Calculated properties

| formula | space group | method | shortest distance from As to its first shell of neighbours [Å] | longest distance from As to its first shell of neighbours [Å] |
|---|---|---|---|---|
| In2GaPAs2 | Cm | PBEsol | 2.464 | 2.650 |